tetragonal AgCd2InS4 (space group I-42m) by r2SCAN and r2SCAN+rVV10 => largest Pockels coefficient 3.45 pm/V, largest n3r 50.6 pm/V, largest n3r over the permittivity along the field 5.51 pm/V
MgZnSe2 (space group Cm) by r2SCAN and r2SCAN+rVV10 => largest Pockels coefficient 1.62 pm/V, largest n3r 19.2 pm/V, largest n3r over the permittivity along the field 2.44 pm/V
orthorhombic K5ThF9 (space group Cmc21) by r²SCAN => largest Pockels coefficient 0.49 pm/V, largest n3r 1.43 pm/V, largest n3r over the permittivity along the field 0.12 pm/V
hexagonal Bi3(TeO6)(BO3) (space group P63) by r²SCAN => largest Pockels coefficient 5.96 pm/V, largest n3r 61.8 pm/V, largest n3r over the permittivity along the field 1.88 pm/V